{"formula": "monoclinic Cr3W2", "sg": "No. 12", "xc": "r2SCAN meta-GGA", "average distance from the Cr site to the atoms in its nearest-neighbour shell [Å]": 2.715}